tetragonal Cr5Ir in P4/mmm, at p = 8 GPa; PBEsol; near-E_F spin polarization: 2.76 %
Ni5Cu in P-6m2; PBEsol; polycrystalline transverse sound velocity: 3.016 km/s; elastic Debye temperature θ_D: 459.0 K
tetragonal HfPd9Sn2 in P4/mmm; BEEF-vdW; formation energy: -0.62 eV atom⁻¹
triclinic C52H32N6 in P-1, at p = 1 GPa; HSE06+D3(BJ) (remark: doubtful: the cell isn't fully relaxed; without LO-TO splitting); maximum zone-center phonon frequency (no LO-TO splitting): 3276 cm⁻¹
trigonal Mo2VSe2Te4 in P3m1; r²SCAN+SOC; largest single-site spin moment (m_max): 1.269 μB; magnitude of the largest atomic orbital magnetic moment: 0.012 μB
rhombohedral Y4Zn2Al in R-3m; PBEsol; formation energy: -0.23 eV atom⁻¹
tetragonal TiTa4Mn5 in P4/mmm; LAK (remark: doubtful: it includes the strain energy of another functional's geometry); formation energy: 0.11 eV atom⁻¹
MgCdS2 in P3m1; PET-MAD-S 1.6 (machine-learned potential); average volume per atom: 24.0 Å³ per atom
tetragonal Nb4Ag in I4/m; SevenNet-l3i5 (machine-learned potential) (remark: without LO-TO splitting); maximum zone-center phonon frequency (no LO-TO splitting): 195 cm⁻¹
rhombohedral InSiP in R3m; PBEsol; bulk elastic modulus: 72 GPa
monoclinic La3AgO6 in P2/m; GW (G0W0@r²SCAN); computed minimum direct band gap: 2.827 eV
monoclinic Pb3Sn2MgS6 in C2/m; PET-OMAD-S (machine-learned potential); bulk elastic modulus: 54 GPa
SnC in P3m1; TPSS (remark: doubtful: it includes the strain energy of another functional's geometry); formation energy: 1.13 eV atom⁻¹
rhombohedral Rh3Ni2 in R-3m; PBEsol; formation energy: 0.07 eV atom⁻¹
triclinic Ti9O17 in P-1, biaxial ε_∥ = +2%, (010) plane; PBEsol; computed energy band gap: 0.00 eV
Ni13Co2 in C2/m; PET-OMat-S (machine-learned potential); shear modulus (VRH average): 97.58 GPa; Young's modulus (Voigt–Reuss–Hill average): 251.6 GPa; Voigt-Reuss-Hill Poisson ratio ν_VRH: 0.289; polycrystalline longitudinal sound velocity: 6.031 km/s; polycrystalline transverse sound velocity: 3.283 km/s; elastic Debye temperature θ_D: 493.7 K
monoclinic YSc4AlN6 in P2/m; r2SCAN; average Al-site bond length (6 nearest neighbors): 2.206 Å
trigonal BaFeRhO6 in P312; MACE-MPA-0 (machine-learned potential); bulk elastic modulus: 67 GPa
Pt5NiAs in P4/mmm; optB88-vdW; density of electronic states g(E) within roughly 0.4 eV on either side of the Fermi level: 1.085 states/eV per atom; largest single-site spin moment (m_max): 0.716 μB
Fe6ZnGe in P4/mmm; PET-OMat-S (machine-learned potential); bulk elastic modulus: 138 GPa
cubic ScPtAgAl in F-43m, at the lattice parameters of ScPtCuAl; HSE06; stiffness matrix element C44: 72.05 GPa; Voigt-Reuss-Hill Poisson ratio ν_VRH: 0.382; polycrystalline longitudinal sound velocity: 5.033 km/s; polycrystalline transverse sound velocity: 2.203 km/s; elastic Debye temperature θ_D: 297.0 K
trigonal SrMnSO6 in P312; ωB97X; computed energy band gap: 8.81 eV
orthorhombic Bi2O2S in Pnnm; PBEsol; strong-absorption onset (α = 10 μm⁻¹): 1.974 eV; reflectance (589 nm): 38.97 %; real part of the complex refractive index at 589 nm: 4.227; absorption index k at 589 nm: 0.618; real part of the complex refractive index at 193 nm: 1.237; absorption index k at 193 nm: 2.007
tetragonal TaCo in P4/nmm, at the lattice parameters of TaRh; PBEsol+SOC; net magnetization: 0.43 Bohr magnetons per atom